Simulation summary

Formula; System; Method; Remark; Result
Ru-substituted C54-TiSi₂(131) (one Ti site, 0.6 Å below the Si/Ti-terminated surface); axes a < b < c; RPBE on rescaled rev-vdW-DF2 geometries; the same calculation in rev-vdW-DF2 missed its lab check on pure metals; "substitution energy of Ru for Ti relative to bulk Ru and bulk Ti -0.31 eV; ΔE_seg (this site minus the equivalent site at 4.6 Å depth) -0.55 eV"
Ru in place of one Ni atom 0.3 Å below the Ni/Si-terminated NiSi(111) surface; axes b < a < c; BEEF-vdW on rescaled rev-vdW-DF2 geometries; the same calculation in rev-vdW-DF2 missed its lab check on pure metals; "E_sub (Ru from Ru(s), Ni to FM Ni(s)) -0.08 eV; ΔE_seg (this site minus the equivalent site at 4.0 Å depth) -0.10 eV"
substitutional B at the Mo site 1.2 Å below the Si-terminated (101̄1) surface of hexagonal MoSi₂; B relaxes off the site; rev-vdW-DF2; "this method missed its lab check on pure metals; a host atom moved far off its site; metastable, as the impurity lies lower away from the site"; E_subst for B replacing Mo, with μ(B) = E(BH₃, gas) − (3/2)E(H₂, gas) and μ(Mo) = E(solid Mo) per atom 1.73 eV
substitutional C at a site 4.4 Å below the Ru(101̄1) surface; C relaxes off the site; BEEF-vdW on rescaled rev-vdW-DF2 geometries; the same calculation in rev-vdW-DF2 missed its lab check on pure metals; E_sub (C from CH₄(g) − 2 H₂(g), Ru to Ru(s)) 4.53 eV
substitutional B at a lattice site 4.5 Å below the stepped Rh(211) surface; B relaxes off the site; BEEF-vdW on rescaled rev-vdW-DF2 geometries; the same calculation in rev-vdW-DF2 missed its lab check on pure metals; E_subst for B replacing Rh, with μ(B) = E(BH₃, gas) − (3/2)E(H₂, gas) and μ(Rh) = E(solid Rh) per atom 0.27 eV
one sulfur atom incorporated on the cobalt sublattice of CoSi₂ at 3.8 Å below the silicon-terminated (111) face; -; r2SCAN+rVV10 on rescaled rev-vdW-DF2 geometries; "the same calculation in rev-vdW-DF2 missed its lab check on pure metals; the thin clean slab is slightly more stable with its upper planes slid"; substitutional formation energy (S from H₂S(g) − H₂(g), Co to ferromagnetic solid Co) 1.88 eV
substitutional I at a lattice site 4.6 Å below the stepped Ir(211) surface; -; RPBE on rescaled rev-vdW-DF2 geometries; the same calculation in rev-vdW-DF2 missed its lab check on pure metals; formation energy of substitutional I on the Ir site relative to HI(g) − 1/2 H₂(g) and Ir(s) 5.07 eV
Al/Ni-terminated NiAl(110) with one Al atom 2.1 Å below the surface replaced by Ru; -; rev-vdW-DF2; this method missed its lab check on pure metals; "substitution energy of Ru for Al relative to bulk Ru and bulk Al 1.90 eV; ΔE_seg (this site minus the equivalent site at 4.2 Å depth) -0.15 eV"
substitutional Ga at a site 5.2 Å below the Mo(111) surface; -; RPBE on rescaled rev-vdW-DF2 geometries; the same calculation in rev-vdW-DF2 missed its lab check on pure metals; E_subst for Ga replacing Mo, with μ(Ga) = E(GaH₃, gas) − (3/2)E(H₂, gas) and μ(Mo) = E(solid Mo) per atom -0.79 eV
Ni in place of one W atom 4.4 Å below the W(110) surface; -; r2SCAN+rVV10 on rescaled rev-vdW-DF2 geometries; the same calculation in rev-vdW-DF2 missed its lab check on pure metals; E_f(Ni_W) referenced to solid W and FM bulk Ni 1.28 eV
Ti in place of one Si atom 4.4 Å below the Co/Si-terminated CoSi(100) surface; -; r2SCAN+rVV10 on rescaled rev-vdW-DF2 geometries; "the same calculation in rev-vdW-DF2 missed its lab check on pure metals; the slab may have a lower magnetic state; the clean slab may be magnetic"; substitution energy of Ti for Si relative to bulk Ti and bulk Si 0.26 eV
Ta-site K in amorphous TaN; mean over sites; RPBE on r2SCAN geometries; "not checked against measurements; a learned potential made the glass"; substitution energy relative to bulk K and bulk Ta 3.41 eV
one phosphorus atom incorporated on the platinum sublattice of PtSi at 4.0 Å below the silicon-terminated (011) face; axes b < a < c; rev-vdW-DF2; this method missed its lab check on pure metals; E_subst for P replacing Pt, with μ(P) = E(PH₃, gas) − (3/2)E(H₂, gas) and μ(Pt) = E(solid Pt) per atom 2.26 eV
one tin atom incorporated on the niobium sublattice of NbSi₂ at 3.3 Å below the silicon-terminated (101̄2) face; -; BEEF-vdW on rescaled rev-vdW-DF2 geometries; "the same calculation in rev-vdW-DF2 missed its lab check on pure metals; metastable, as a structure with a displaced host atom lies lower"; "E_sub (Sn replacing Nb, solid α-Sn and solid Nb references) 4.26 eV; ΔE_seg (this site minus the equivalent site at 4.1 Å depth) -0.46 eV"